Computed values

| crystal | symmetry | system | theory | remark | result | experiment |
|---|---|---|---|---|---|---|
| hafnium silicate | No. 65 | (010) plane strained biaxially by -2.4% | DFT (r2SCAN) | - | hole effective mass (harmonic mean over directions) 1.686 m0; average of the two in-plane principal stresses (tension taken as positive) -22.37 GPa | - |
| Be2Pb5S5Se2 | No. 8 | - | DFT-PBEsol | - | hole effective mass (harmonic mean over directions) 0.839 m0 | - |
| SrZrTeO6 | No. 149 | under 3 GPa pressure | DFT-PBEsol | - | hole effective mass (harmonic mean over directions) 5.865 m0; median optical transition energy E_med 8.774 eV | - |
| KSrP | No. 129 | - | DFT (LDA) | - | hole effective mass (harmonic mean over directions) 0.848 m0 | - |
| KLiCrO4 | No. 82 | (001) plane strained biaxially by +2% | DFT (r2SCAN) | doubtful | hole effective mass (harmonic mean over directions) 6.670 m0 | - |
| LuAgS2 | No. 109 | under 6 GPa pressure | PBEsol+D3(BJ) | - | hole effective mass (harmonic mean over directions) 0.439 m0 | - |
| cinnabar-type mercury selenide | - | under 1 GPa pressure | rev-vdW-DF2 | - | hole effective mass (harmonic mean over directions) 0.966 m0 | HgSe (zinc blende, F-43m) at ambient pressure: hole mass 0.78 m_e |
| SnGeO3 | No. 63 | - | PBEsol+D3(BJ) | doubtful | hole effective mass (harmonic mean over directions) 0.487 m0 | - |
| CN | No. 58 | - | DFT (LDA) | - | hole effective mass (harmonic mean over directions) 0.652 m0 | - |
| 2H-tin disulfide | No. 164 | shear strain of +3.6% between the [1-100] and [11-20] directions | GLLB-SC | doubtful | hole effective mass (harmonic mean over directions) 0.631 m0 | - |
| silver thioarsenate | No. 31 | under 1.5 GPa pressure | DFT-PBEsol | doubtful | hole effective mass (harmonic mean over directions) 1.169 m0 | - |
| Cd5ZnSSe5 | No. 156 | (0001) plane strained biaxially by -2% | DFT-PBEsol | - | hole effective mass (harmonic mean over directions) 0.169 m0; strain energy Es 6.054 meV atom⁻¹; average of the two in-plane principal stresses (tension taken as positive) -1.759 GPa | - |